First-principles data

1. AgCu3O2 (space group R-3m): LDA (remark: doubtful: it includes the strain energy of another functional's geometry) ΔHf -0.4 eV atom⁻¹
2. AuAg, (11-20) film, about 9 Å thick ({110} on the underlying cubic axes), with Cd for the outermost Ag: PBE electron work function 4.2 eV
3. HfMoCN (space group P3m1): PBE (remark: without LO-TO splitting) highest-frequency Γ mode without LO–TO splitting 695 cm-1
4. rock-salt VC (space group Fm-3m), Sc substituting for V, 1 in 16: SCAN electronic density of states near the Fermi level (within about 0.4 eV) 0.526 states/eV per atom
5. NbVC (space group P3m1), (11-20) surface, 7.5 Å thick film: LDA electron work function 3.7 eV
6. zinc-blende InAs, V_As^{0}, 32 atoms per supercell: PBEsol average outward displacement of the defect's nearest neighbors -0.307 angstrom, maximum host-atom displacement 0.307 angstrom
7. ordered NbS1.5Se0.5 (space group P3m1): r2SCAN+rVV10 (remark: doubtful) electronic density of states near the Fermi level (within about 0.4 eV) 0.666 states/eV per atom
8. Nb (space group Im-3m), (001) surface, 13.2 Å thick film: PBE surface energy per unit area 2.3 J/m² [expt.: Nb (Im-3m): mean surface energy = 2.1 J/m² (high temperature, near melting point)]